Pr₂IBrCl₄ (Pm, No. 6) | r²SCAN+rVV10 | K<sub>0</sub>: 38 GPa
trigonal MoS<sub>3</sub>SeW (P3m1, No. 156) | r²SCAN+rVV10 | K<sub>0</sub>: 57 GPa
cubic LaMg<sub>3</sub> (Fm-3m, No. 225) | DFT-r2SCAN | K<sub>0</sub>: 39 GPa
monoclinic O<sub>7</sub>P<sub>2</sub>V<sub>2</sub> (P2<sub>1</sub>/c, No. 14) | r²SCAN+U | K<sub>0</sub>: 120 GPa
rhombohedral AsGe<sub>2</sub>Si (R-3m, No. 166) | r²SCAN+rVV10 | K<sub>0</sub>: 46 GPa
cubic AlO<sub>6</sub>Sr<sub>2</sub>V (Fm-3m, No. 225) | DFT-r2SCAN | K<sub>0</sub>: 191 GPa
LaBO3 (Cc) | DFT-r2SCAN | K<sub>0</sub>: 79 GPa
cubic PoSc (Fm-3m, No. 225) | DFT-r2SCAN | K<sub>0</sub>: 55 GPa